DFT results

- Cs2CdInOF5 (I4mm, tetragonal): r2SCAN+rVV10 total magnetic moment per atom 0.00 μ_B/atom